orthorhombic Sn₄CaTe₅ (space group #44), temperature: 600, bands: hse06, carriers: holes, doping: 19 by r2SCAN's bands fitted to HSE06's (with spin-orbit coupling) -> bandgap of the input band structure (HSE06 with SOC) 0.35 eV
tetragonal AlCo₆Ge(112) (space group #123) by DFT (r2SCAN) -> E_vac − EF 4.89 eV
rhombohedral MgSb₂I₂ (space group #166) by hybrid DFT (HSE06) -> electron Fermi-surface complexity factor calculated with the HSE06 hybrid functional 17.9, smallest principal electron effective mass (HSE06) 0.28 m₀, HSE06 electron effective mass along the heaviest direction 0.79 m₀, min[E_CB2(k) − E_CB1(k)] for k near the CBM (HSE06) 0.46 eV, assured electron complexity factor (HSE06) 15.0, assured DOS mass md* for electrons from HSE06 2.17 m₀
cubic PbSr₂ (space group #225) by DFT (r2SCAN) -> bulk modulus K 25 GPa
cubic GaMgLi₂ (space group #215) by r2SCAN, for the best-conducting or the mean polarisation -> lowest plasmon energy (best-conducting or mean polarization) 1.78 eV
Te (space group Pm-3m) by r2SCAN+rVV10 -> heat of formation 0.06 eV/atom [observed: Te (amorphous): formation enthalpy = 2.7 kcal/mol (298 K)]
triclinic C₃₅H₄ (space group #2) by r2SCAN+rVV10 -> V/N 8.3 Å³ per atom
monoclinic MoLu₂O₆ (space group #13), temperature: 300 by Boltzmann equation in r2SCAN+U -> κl,avg at T = 300 K from r²SCAN+U 4.37 W m⁻¹ K⁻¹, lattice thermal conductivity along the least conductive direction at 300 K (BTE, r2SCAN+U) 3.68 W m⁻¹ K⁻¹, lattice thermal conductivity anisotropy κ_max/κ_min at 300 K (r2SCAN+U, BTE) 1.42, mean fractional phonon linewidth ⟨Γ/ω⟩ at T = 300 K from r²SCAN+U 2.2 %, κC/(κP + κC) at T = 300 K (r2SCAN+U phonon BTE) 11.47 %
orthorhombic Ti₂GdRbO₆ (space group #36) by HSE06, on the structure from r2SCAN -> high-frequency dielectric constant ε∞ 4.73
Rb12Th6Se19 (space group P1) by hybrid DFT (HSE06) -> computed band gap 3.12 eV
rhombohedral Ti₂BiAgO₆(21̄1̄3) (space group #146) by DFT (r2SCAN) -> surface energy σ 0.93 J/m^2
tetragonal PdBe₃Te₄ (space group #115), temperature: 300 by r2SCAN+rVV10 -> lattice thermal conductivity along the most conductive direction at 300 K (BTE, r2SCAN) 27.05 W m⁻¹ K⁻¹, directionally averaged lattice thermal conductivity κl at 300 K for a monoisotopic composition (Peierls–Boltzmann equation, r2SCAN) 23.50 W m⁻¹ K⁻¹, four-phonon contribution to the total scattering rate of heat-carrying phonons at 300 K (BTE, r2SCAN) 6.8 %, phonon mean-free-path at a normalised accumulated thermal conductivity of 0.5 at 300 K (Peierls–Boltzmann equation, r²SCAN) 75.3 nm, lattice thermal conductivity κa at 300 K from r2SCAN BTE calculations 27.05 W m⁻¹ K⁻¹, lattice contribution to the thermal conductivity along b at 300 K (Boltzmann transport, r2SCAN meta-GGA) 27.05 W m⁻¹ K⁻¹
ThBeSi (space group P63/mmc) by DFT (r2SCAN) -> net magnetic moment μ 0.00 Bohr magnetons per atom
hexagonal SnKSb (space group #186), temperature: 300 by DFT (r2SCAN) -> phonon thermal conductivity along the c axis at 300 K from r2SCAN Boltzmann transport calculations 1.38 W m⁻¹ K⁻¹
rhombohedral NOAsF₆ (space group #146) by r2SCAN+rVV10 -> ρ 3.18 g/cm^3, formation energy ΔEcp relative to the most competing phases 9 meV per atom, atomization energy per atom 3.58 eV/atom
hexagonal Ta₂Hf₂C₂AsP (space group #186) by DFT (r2SCAN) -> heat of formation -0.99 eV/atom